Simulation summary

- Pt7PdGe3Si5 [Pm], neutral Pd-on-Ge antisite (next to 2 Ge, 2 Pd and 4 Pt), 32-atom cell: HSE06 N(E) within ~0.4 eV of EF 0.190 states/eV per atom
- ordered Zr0.8Ti0.2In [P4/mmm], (110) facet, d_slab = 6.5 Å: r2SCAN N(E) within ~0.2 eV of EF 1.096 states/eV per atom
- pyrite-type PtO2, (001) facet, d_slab = 9.8 Å: SevenNet-l3i5 (machine-learned potential) surface energy per unit area 1.42 J/m²
- Pt2Sn2MoWS12 [C2]: rev-vdW-DF2 mixing energy relative to PtSnMoS6 and PtSnWS6 in the P312 structure -0.496 meV/atom
- Fr2SnI4 (francium tin iodide) [I4/mmm], (100) facet, d_slab = 9.2 Å: HSE06 electron affinity χ 3.22 eV
- La2AgP2O [C2/m], (110) surface, 8.0 Å film: r²SCAN+D3(BJ) surface energy per unit area 1.33 J/m²
- CuSbS [Pnma], Nb substituting for Sb, 1 in 8: rMS-RPBEl (remark: doubtful: it includes the strain energy of another functional's geometry) substitutional energy 1.23 eV
- Zr6Ru5Pd [Immm], (001) surface, 20.7 Å film: HISS calculated band gap 0.00 eV
- La5Cu4P4O4Cl2 [I4/mmm], neutral Cl on the Cu site, 38-atom supercell, referenced to the pure elements: PBEsol (remark: doubtful: the cell, or its vacuum, may be too small for this result) defect formation enthalpy ΔHf 1.02 eV
- Ru2Ir2Co3 [Cm]: PBEsol volume per atom 12.5 A^3/atom
- HfTi2SiO8 [Cmm2], neutral O vacancy (next to 1 Hf and 2 Ti), 48-atom host supercell: HSE06 calculated largest spacing between adjacent energy levels near the Fermi level 1.788 eV, calculated energy separation between the highest filled and lowest empty states 1.601 eV, total spin magnetic moment of the cell 2 μ_B, maximum local spin moment 0.695 μ_B
- rock-salt InN, Mg-on-In substitution, on 1 of 16 sublattice sites: HSE06 (remark: doubtful: it includes the strain energy of another functional's geometry) substitutional energy -0.65 eV
- GeS, Cu substituting for Ge in a sheet, 1 in 16: HSE06 (remark: doubtful) ionization energy 6.87 eV
- ScZrSe (scandium zirconium selenide), (101) thin film, thickness: approx. 10 Å, indexing: ordered cell, substitution: Ga for outermost Sc: PBEsol WF 4.09 eV
- Cd4ZnSeTe4 [I-4m2]: PBEsol lowest zone-center optical phonon frequency (negative if imaginary) 29.24 1/cm
- ordered InP0.4As0.6 [I-4m2], (100) facet, d_slab = 6.4 Å: HISS ionization energy 5.60 eV
- TiIr2Al8 intermetallic [Immm], Au-on-Ir substitution, on 1 of 6 sublattice sites: r2SCAN substitutional energy 1.53 eV
- ordered W0.5Mo0.5Pt2 [P4/mmm]: SCAN+rVV10 (remark: doubtful: it includes the strain energy of another functional's geometry) ΔEf -0.41 eV atom⁻¹
- Ba2Ag [P-3m1], (10-10) surface, 16.4 Å film: HSE06 calculated band gap 0.00 eV
- Ti3C2N [Immm]: HSE06 (remark: doubtful: it includes the strain energy of another functional's geometry) ΔEf -1.35 eV atom⁻¹
- TiWN (titanium tungsten nitride) [I41md], (110) facet, d_slab = 7.4 Å: v2-sregTM N(E) within ~0.2 eV of EF 0.750 states/eV per atom
- Ti8AlC4 (titanium aluminum carbide) [I4/m], neutral Ti vacancy (site 1 of 2), 26-atom host supercell: r2SCAN N(E) within ~0.4 eV of EF 0.631 states/eV per atom
- δ′-Ti2N [I41/amd], Au-on-Ti substitution, on 1 of 20 sublattice sites: r²SCAN+SOC (remark: doubtful: it includes the strain energy of another functional's geometry) substitutional energy 3.41 eV
- B20 CoSi, Sb-on-Co substitution, on 1 of 16 sublattice sites: MACE-MPA-0 (machine-learned potential) substitutional energy 5.83 eV
- In3Al2N3P2 [Cm], Pb-on-In substitution (site 2 of 3), on 1 of 9 sublattice sites: SG4 calculated energy separation between the highest filled and lowest empty states 0.000 eV
- Ti2SnS6 (titanium tin sulfide) [P-31m]: rev-vdW-DF2 ΔEf -1.08 eV atom⁻¹
- Rh3Ni2 intermetallic [I4/mmm], Ag-on-Rh substitution (next to 4 Ni and 8 Rh), on 1 of 15 sublattice sites: BEEF-vdW N(E) within ~0.4 eV of EF 1.717 states/eV per atom
- Mg4RhAu2Ag [R-3m]: BEEF-vdW N(E) within ~0.4 eV of EF 0.327 states/eV per atom
- ZrCuGa intermetallic [P-6m2], (11-20) facet, d_slab = 8.3 Å: HISS (remark: doubtful: it includes the strain energy of another functional's geometry) surface energy per unit area 2.11 J/m²
- SnSi2Ge3 [C2221]: PET-OMat-S (machine-learned potential) VRH shear modulus G 41.59 GPa, Young's modulus (Voigt–Reuss–Hill average) 101.5 GPa, νH 0.221, empirically predicted hardness HV 6.280 GPa, longitudinal acoustic velocity (polycrystalline average) 5.087 km/s, S-wave velocity of the polycrystalline material 3.046 km/s
- chalcopyrite MgSiP2 [I-42d], Co-on-Mg substitution, on 1 of 16 sublattice sites: LDA total spin magnetic moment of the cell 3 μ_B, maximum local spin moment 1.946 μ_B
- T′-La4Ni3O8, C-on-O substitution (site 1 of 3), on 1 of 16 sublattice sites: HSE06 N(E) within ~0.4 eV of EF 0.041 states/eV per atom, spin polarization near the Fermi level 95.22 %, total spin magnetic moment of the cell 6 μ_B, maximum local spin moment 0.994 μ_B